First-principles data

With ωB97M-V//ωB97X-D3(BJ), we obtain for the gas-phase dissociative electron attachment e⁻ + GeMe(NH2)3 → Ge(NH2)3 + CH3⁻ (remark: not checked against measurements) a reaction threshold energy from thermochemistry at 0 K of 3.28 eV.

With transition-state theory on optB88-vdW//r²SCAN+rVV10, we obtain for the reaction SiH(NMe2)3 → Si(NMe2)3* + H* (SiH(NMe2)3 = tris(dimethylamino)silane) at a full inhibitor layer of butanethiol (bound by BuSH → C4H9* + S* + ½ H2; 2.7 per nm²) on clean W(110) surface (1.48 nm² supercell, gas pressure 10 Pa) (remark: not checked against measurements; with estimated vibrations) a lg(r_net / s⁻¹) per site, competing pathways excluded, T = 150 °C of -11.9, a lg(r_net / s⁻¹) per site, competing pathways excluded, T = 250 °C of -10.4 and a lg(r_net / s⁻¹) per site, competing pathways excluded, T = 350 °C of -9.4.

Calculations on the nitrogen-on-oxygen substitutional defect in amorphous indium-gallium-zinc oxide (In:Ga:Zn molar ratio of 1:3:2) (O site coordinated by two Ga (1.84, 2.01 Å) and two Zn (1.98, 2.16 Å) in the pristine host) with HSE06 (relaxed in HSE06) (remark: a learned potential made the glass; not checked against measurements, and a related check on crystals missed; one site in one model) yield a reaction energy Er for occupying the vacant O site from ½N₂ (charge state going from 0 to -1, electron chemical potential at the CBM, negative if downhill) of -0.57 eV and a reaction energy Er for occupying the vacant O site from ½N₂ (charge state going from +2 to -1, electron chemical potential at the CBM, negative if downhill) of -0.78 eV.

With ωB97X-D3(BJ), we obtain for gaseous WOF2 (name: difluorooxotungsten) a W partial atomic charge (Hirshfeld) of 0.66 e, an O partial atomic charge (Hirshfeld) of -0.29 e and a charge on each fluorine atom by Hirshfeld partitioning of -0.18 e.

With rev-vdW-DF2, we obtain for N2 adsorbed on Si-terminated C49-TiSi2(021) (axes a < c < b) a ΔE_ZPE upon adsorption of 0.05 eV, a total net Bader charge summed over the adsorbate atoms of -2.61 e, a ΔWF on adsorption, 1.36 nm² per adsorbate of -0.06 eV and a wavenumber of the stiffest harmonic adsorbate mode of 719 1/cm.

With r²SCAN+rVV10 on rev-vdW-DF2 geometries, we obtain for an ordered monolayer of the thiol C10H5F17S (R-SH → RS* + ½ H2, R = 1H,1H,2H,2H-perfluorodecyl) on bare Cu(111) surface (coverage 3.64 molecules nm⁻², 2 per surface cell) (remark: this kind of calculation missed its lab check; without the metal adatoms that real thiolates bind; such changes were mostly too negative) an overlayer-induced change in work function ΔW of 0.16 eV.

Calculations on 12.5% Ce-substituted polar orthorhombic ZrO₂ (Pca21) with layer-by-layer dopant filling of adjacent cation planes normal to b (unclamped Zr₂₈Ce₄O₆₄ supercell, homogeneous polarization inversion that interconverts the polar and nonpolar layers) with r²SCAN+rVV10 (remark: not checked against measurements) yield a polarisation switching barrier of 20.9 meV per formula unit, an E_reversed − E_initial (dopants fixed in place) of 0.0 meV per formula unit and a Psp (half the switching charge along c) of 46.1 μC/cm2.

With DFT (r2SCAN), we obtain for the Σ17 (223)[1-10] symmetric tilt grain boundary in fluorite NiSi2 (remark: a lower structure may exist; may depend on the cell's size) a minimum Ni–Ni separation of 2.56 Å, a nearest-neighbour Ni–Si spacing (minimum) of 2.22 Å and a minimum Si–Si separation of 2.29 Å.

Calculations on the impurity-diffusion jump of one copper atom into a neighboring silver vacancy in Ag (Fm3̄m, #225) (jump vector (0, 0.5, 0.5) in fractional coordinates, jump length 2.9 Å) with DFT-PBEsol (remark: not checked against measurements) yield a migration energy Em of 0.66 eV.

Calculations on the Co interstitial in monoclinic HfO₂ (spin magnetic moments of 1 and 2 μB in charge states +2 and +1, respectively) with DFT (r2SCAN) (remark: this method missed its lab check) yield a transition level ε(1+/2+) measured from the VBM of 2.35 eV and a transition level ε(1+/2+) measured down from the CBM of 2.24 eV.

Calculations on h-BN-like GaN with 25% Sc substitution on the cation sublattice, layers constrained to be planar (+3% biaxial strain relative to the wurtzite phase's (0001) plane, one Ga₃₆Sc₁₂N₄₈ SQS cell) with r²SCAN+rVV10 (remark: not checked against measurements) yield an a lattice parameter of 3.365 Å and a lattice parameter c of 4.661 Å.

Calculations on the open ledge with line direction [11̄00] on the (0001)-oriented surface of Ru (P6₃/mmc, #194) (unreconstructed monatomic steps, vicinal (112̄8) surface, terrace width 5.4 Å, averaged over the two alternating steps and over Ru atoms with coordination number 9 (cutoff 3.15 Å)) with DFT-PBEsol yield a displacement Δz from the ideal bulk site along the outward normal of the vicinal surface of -0.07 Å, an average relative bond-length change Δd/d_bulk of -1.8 % and an occupied d-band center relative to the Fermi level of -2.86 eV.

Calculations on a freestanding Hf₀.₅Zr₀.₅O₂ membrane with (1̄11) faces and 6 cation layers, derived from the monoclinic P21/c polymorph (Hf and Zr in alternate planes, bare, doped with 1 Sr for Hf and 1 O vacancy per 44 Å² cell, dopants in the middle layers) with r²SCAN+rVV10 (remark: not checked against measurements) yield an energy of solution of rock-salt SrO with formation of monoclinic HfO₂ of 1.673 eV per Sr and a size of the change in the vacuum-level discontinuity caused by doping of 0.10 eV.

With r²SCAN+rVV10//rev-vdW-DF2, we obtain for N₂* on Al/Co-terminated CoAl(110) (remark: the same calculation in rev-vdW-DF2 missed its lab check on binding energies; the slab's lower magnetic state isn't used) a harmonic ΔG_ads at 200 °C, 10 Pa of 0.06 eV, a harmonic ΔG_ads at 300 °C, 10 Pa of 0.29 eV and a harmonic ΔG_ads at 400 °C, 10 Pa of 0.51 eV.

With PBE0-D3(BJ) on r²SCAN+rVV10 geometries, we obtain for the reaction Zr-O + NH3 → Zr-NH2 + H-O of one molecule with one Zr-O bond in amorphous ZrO2 (at one 2.02 Å bond picked as typical, with the attacked Zr bonded to 7 O, and the leaving O to 3 Zr at angles of 107° and 145° to the bond) (remark: barely checked against measurements; a learned potential made the glass; other bonds change too; probably about 0.2 eV too low, to judge by coupled cluster on molecules; the search is unsure in glasses with a metal; the attacked bond doesn't fully break) a barrier height ΔE‡ relative to the infinitely separated molecule and glass of 2.68 eV.

Calculations on the reaction Ti(NH2)F4* → Ti(HF)(NH)F3* on N/Ti-terminated TiN(100) with RPBE//rev-vdW-DF2 (remark: no saddle, and the path may rise further) yield a barrier along the proposed path, relative to the adsorbed reactant of 1.67 eV.

Calculations on an In atom (neighbours O at 2.10, 2.15, 2.16, 2.20, 2.25 and 2.46 Å; nearest metal In at 3.13 Å; 5.1 Å from the defect) at an O vacancy (charge +1; the missing O was bonded to 2 In and 1 Ga; nearest metals In at 1.8 Å, In at 2.1 Å, Ga at 2.6 Å, Ga at 3.2 Å and Ga at 3.4 Å) in amorphous In-Ga-O with In:Ga = 2:1 with HSE06 on r²SCAN geometries (remark: a learned potential made the glass; this form is never the stable one in HSE06) yield an atomic s spin population ρs in the PAW sphere of 0.005 electrons, a np↑ − np↓ within the atomic PAW sphere of 0.003 electrons and an atomic d spin population ρd within the PAW radius of 0.001 electrons.

With DFT (r2SCAN), we obtain for interstitial H in amorphous Ga-Zn oxide (Ga:Zn = 1:2) (156-atom sample no. 2) (remark: a learned potential made the glass; not checked against measurements; the RPA puts such levels lower in energy) a level depth EC − ε(+1/-1) with each charge at its own most stable site (charge -1 limited to the hydride form) of -1.01 eV and an E_CBM − ε(+1/-1), each charge state in its own ground-state site of -0.86 eV.

Calculations on Ge-doped t-ZrO₂ (P42/nmc, 6.25% Ge on cation sites) (epitaxially strained to the (111) plane of the polar phase at 0% biaxial strain, in its own lowest-energy orientation, single Zr₃₀Ge₂O₆₄ SQS) with DFT (LDA) (remark: the same calculation in r2SCAN+rVV10 missed its lab check) yield an εr^S (static, mean) of 34.7, a static εzz at fixed strain, z along the film normal and the fourfold axis at about 55° to z of 34.6, a lowest principal static dielectric constant at constant strain of 21.7, a middle eigenvalue of the static dielectric tensor at fixed strain of 38.7 and a largest principal static εr at constant strain of 43.7.

With PBE0-D3(BJ)//ωB97X-D3(BJ), we obtain for the gas-phase dissociative electron attachment e⁻ + AlCl3(SMe2) → AlCl3⁻ + Me2S (remark: not checked against measurements) a reaction threshold energy from thermochemistry at 0 K of -0.11 eV.

Calculations on the loss of one Cl atom from adsorbed Al(CH₃)₂Cl to the Al/Sc-terminated Al₃Sc(111) surface, leaving Al(CH₃)₂* and Cl* with harmonic transition-state theory on optB88-vdW//rev-vdW-DF2 (remark: the same calculation in rev-vdW-DF2 missed its lab check on barriers; no saddle, as the path falls straight to the products) yield a log₁₀ of the forward rate constant kf (s⁻¹) at 200 °C of 10.8, a log₁₀ of the forward rate constant kf (s⁻¹) at 300 °C of 11.0, a log₁₀ of the forward rate constant kf (s⁻¹) at 400 °C of 11.2, a log10 of the reverse rate constant in s⁻¹ at 300 °C, per site at unit coverages of 10.0 and a common logarithm of the reaction probability per molecule striking the surface from the gas at 300 °C of 0.0.

Calculations on Ni(acac) adsorbed on Ni/Si-terminated NiSi(010) (axes b < a < c) (acac: acetylacetonate) with rev-vdW-DF2 yield a total net Bader charge summed over the adsorbate atoms of -2.29 e, a ΔWF on adsorption, 1.16 nm² per adsorbate of -0.48 eV and a wavenumber of the stiffest harmonic adsorbate mode of 3036 1/cm.

With harmonic transition-state theory on optB88-vdW//rev-vdW-DF2, we obtain for breakdown of Mo(CH₃)F₅ already adsorbed on molybdenum (321) into MoF₅* and CH₃* (remark: the same calculation in rev-vdW-DF2 missed its lab check on barriers; further bonds break past the saddle) a log₁₀ of the forward rate constant kf (s⁻¹) at 200 °C of 12.4, a log₁₀ of the forward rate constant kf (s⁻¹) at 300 °C of 12.4, a log₁₀ of the forward rate constant kf (s⁻¹) at 400 °C of 12.4 and a log10 of the reverse rate constant in s⁻¹ at 300 °C, per site at unit coverages of -2.8.

With harmonic transition-state theory on optB88-vdW//rev-vdW-DF2, we obtain for the surface reaction CN(ads) → C(ads) + N(ads) on Rh(111) with 6.0 preadsorbed N atoms per nm² (A = 1.01 nm²) (remark: the same calculation in rev-vdW-DF2 missed its lab check on clean surfaces' barriers; the layer rearranges into a lower form than its reference; the layer has a lower arrangement that the search missed) a log10 of the reverse rate constant in s⁻¹ at 300 °C, per site at unit coverages of -0.3.

With transition-state theory with Eckart tunneling on ωB97M-V//ωB97X-D3(BJ), we obtain for the gas-phase ligand-exchange reaction WOCl₄ + SiH₂Cl₂ → WH(O)Cl₃ + SiHCl₃ (remark: not checked against measurements) a decadic logarithm of the reaction rate constant in cm³ per molecule per second at 100 °C in the high-pressure limit of -25.8, a decadic logarithm of the reaction rate constant in cm³ per molecule per second at 200 °C in the high-pressure limit of -23.6, a decadic logarithm of the reaction rate constant in cm³ per molecule per second at 300 °C in the high-pressure limit of -22.1 and a decadic logarithm of the reaction rate constant in cm³ per molecule per second at 400 °C in the high-pressure limit of -21.0.

With LAK on r²SCAN geometries, we obtain for a Ga atom (bonded to 5 O; 3.84 Å from the defect) at an O vacancy (charge +2; the missing O was bonded to 4 In; nearest metals In at 2.1 Å, In at 2.5 Å, In at 2.6 Å, In at 2.7 Å and Zn at 3.6 Å) in non-crystalline In–Ga–Zn oxide with [In]:[Ga]:[Zn] = 2:1:1 (remark: such values missed their lab check; a learned potential made the glass) a ⁷¹Ga quadrupolar coupling constant C_Q of -13.1 MHz.

With PBE0-D3(BJ)//ωB97X-D3(BJ), we obtain for the gas-phase dissociation Ru(EtCp)(CO)2 → Ru(EtCp)(CO) + CO (remark: not checked against measurements) a bond dissociation energy at 0 K of 2.43 eV.

Calculations on a N dopant on an O site in cubic Y₂O₃ (charge +2, spin 1/2, about C1 symmetry, nucleus: O with 1 N at 1.38 Å and 3 Y at 2.27 to 2.57 Å, 1.38 Å from the atom with the most spin) with r²SCAN on HSE06 geometries yield a quadrupolar coupling constant χ of oxygen-17 of -10.9 MHz and a net spin within the atom's Voronoi cell of 0.236 electrons.

Calculations on an O atom (bonded to 1 In, 1 Ga and 1 Zn; 2.55 Å from the defect) at an O vacancy holding two H (charge +2; as one H on metal and a hydroxyl; the missing O was bonded to 3 In; nearest metals In at 2.0 Å, In at 2.2 Å, In at 2.2 Å, Ga at 3.0 Å and Zn at 3.1 Å) in non-crystalline In–Ga–Zn oxide with [In]:[Ga]:[Zn] = 4:2:3 with LAK on r²SCAN geometries (remark: such values missed their lab check; a learned potential made the glass; the sign means little, as η is near 1) yield an oxygen-17 quadrupolar coupling C_Q of -4.87 MHz.

With r²SCAN+rVV10, we obtain for a surface Ni atom (bonded to 6 Al and 3 Ni, and to C of the adsorbate; level with the adsorbate-free surface's top heavy atom) beside intact adsorbed acetone on bare NiAl(110) surface (adsorption density 1.08 nm⁻²) a minimum Ni–Al bond length of 2.33 Å, a length of the longest nickel–aluminum bond of 2.76 Å, a shortest Ni–Ni bond length of 2.76 Å, a longest Ni-Ni bond distance of 2.92 Å and a nickel–carbon bond distance to the adsorbate of 1.96 Å.

Calculations on electron-impact ion-pair formation from gas-phase B₂Cl₄ giving BCl₂BCl⁺ and Cl⁻ (parent molecule: diboron tetrachloride) with PBE0-D3(BJ)//ωB97X-D3(BJ) (remark: not checked against measurements) yield a reaction threshold energy from thermochemistry at 0 K of 8.83 eV.

With r²SCAN+rVV10 + SOC, we obtain for an adatom of Cl on free-standing monolayer 2H-MoS2 (remark: such values missed their lab check) a transition level ε(0/1+) measured from the VBM of 0.25 eV, a transition level ε(0/1+) measured down from the CBM of 1.48 eV, a Fermi-level position of the +1/0 charge-state transition, with the vacuum level as zero of -5.88 eV, a transition level ε(1−/0) measured from the VBM of 1.14 eV, a transition level ε(1−/0) measured down from the CBM of 0.58 eV and a Fermi-level position of the 0/-1 charge-state transition, with the vacuum level as zero of -4.98 eV.